Simulation summary

We ran r2SCAN meta-GGA on KScSiS4 [P21] and found that its hole mass (along b) is 1.2 m_e, its hole mass (at 9° from [10−1]) is 2.5 m_e and its hole mass (at 10° from [101]) is 7.5 m_e.
When Rb2Sr2TeO6 [C2/m] is calculated with r2SCAN meta-GGA, the hole mass (along b) is 3.3 m_e, the hole mass (at 7° from a) is 5.2 m_e and the hole mass (at 7° from the normal to the ab plane) is 13 m_e.
We ran r2SCAN meta-GGA on AlOF [Pnma] and found that its hole mass (along b) is 1.9 m_e and its hole mass (along c) is 2.6 m_e.
When (NH4)2HPO3·H2O [P21/c] is calculated with r2SCAN+rVV10, the hole mass (along a) is 31 m_e and the hole mass (along b) is 36 m_e.
We ran r2SCAN meta-GGA on Zn4OF6 [P42/nmc] and found that its hole mass (in the ab plane) is 3.8 m_e and its hole mass (along c) is 4.4 m_e.
When NiMn2Ti3(PO4)6 [R3] is calculated with r2SCAN+U, the hole mass (in the ab plane) is 26 m_e and the hole mass (along c) is 5.0 m_e.
We ran r2SCAN meta-GGA on Ca5MnP4 [Cm] and found that its hole mass (along b) is 0.62 m_e, its hole mass (at 32° from [101]) is 3.0 m_e and its hole mass (at 11° from [10−1]) is 7.3 m_e.
When PaI2Br [Imm2] is calculated with r2SCAN+rVV10, the hole mass (along b) is 18 m_e and the hole mass (along a) is 38 m_e.
When GaPTeSe3 [P1] is calculated with r2SCAN+rVV10, the hole mass (at 14° from c) is 0.42 m_e, the hole mass (at 17° from [1−10]) is 0.67 m_e and the hole mass (at 13° from [111]) is 1.7 m_e.
In experiments on CuInS2 (roquesite, I-42d), the hole mass is 1.3 m_e (Hall effect). When CuInS2 [R3m] is calculated with r2SCAN meta-GGA, the hole mass (in the ab plane) is 0.68 m_e and the hole mass (along c) is 6.6 m_e.
When CuP4N7 [Pmn21] is calculated with r2SCAN meta-GGA, the hole mass (along b) is 1.0 m_e and the hole mass (along a) is 22 m_e.
We ran r2SCAN+U on Tl2Mn(H2P2O7)2·2H2O [P-1] and found that its hole mass (at 15° from c) is 38 m_e.
When C10H16Cl2N2O4 [P21/c] is calculated with r2SCAN+rVV10, the hole mass (along c) is 5.3 m_e and the hole mass (along b) is 7.5 m_e.
When K3CaMn2Cl9 [P-3m1] is calculated with r2SCAN+U+rVV10, the hole mass (in the ab plane) is 4.9 m_e and the hole mass (along c) is 16 m_e.
We ran r2SCAN+rVV10 on La2S3 [P21/m] and found that its hole mass (at 5° from [10−1]) is 0.50 m_e, its hole mass (along b) is 1.6 m_e and its hole mass (at 6° from [101]) is 2.3 m_e.
We ran r2SCAN+rVV10 on Li2ScPuTe4 [P2/m] and found that its hole mass (along c) is 0.24 m_e, its hole mass (along b) is 0.69 m_e and its hole mass (normal to the bc plane) is 1.7 m_e.
When Sr2LaWO6 [C2/m] is calculated with r2SCAN+U, the hole mass (at 5° from c) is 3.9 m_e, the hole mass (along b) is 4.2 m_e and the hole mass (at 5° from the normal to the bc plane) is 31 m_e.
We ran r2SCAN+U on TlAcFe2O6 [Imm2] and found that its hole mass (along a) is 0.64 m_e, its hole mass (along c) is 0.99 m_e and its hole mass (along b) is 14 m_e.
When Zn3In2O6 [P1] is calculated with r2SCAN meta-GGA, the hole mass (at 21° from a) is 1.5 m_e, the hole mass (at 20° from [1−10]) is 1.6 m_e and the hole mass (normal to the ab plane) is 12 m_e.
We ran r2SCAN meta-GGA on KHSiO3 [Cmce] and found that its hole mass (along b) is 3.3 m_e and its hole mass (along a) is 12 m_e.
When C10H12Se4 [P21/c] is calculated with r2SCAN+rVV10, the hole mass (along b) is 2.9 m_e, the hole mass (at 7° from the normal to the ab plane) is 3.9 m_e and the hole mass (at 7° from a) is 15 m_e.
When CoC4O4·4H2O [C2/c] is calculated with r2SCAN+U+rVV10, the hole mass (at 4° from c) is 1.4 m_e, the hole mass (along b) is 2.1 m_e and the hole mass (at 4° from the normal to the bc plane) is 5.2 m_e.
When C4H10BN3 [P21/c] is calculated with r2SCAN+rVV10, the hole mass (along b) is 5.3 m_e and the hole mass (at 8° from c) is 7.4 m_e.
We ran r2SCAN meta-GGA on PuSbO4(OH)2 [P-1] and found that its hole mass (at 5° from a) is 1.8 m_e and its hole mass (at 4° from c) is 2.2 m_e.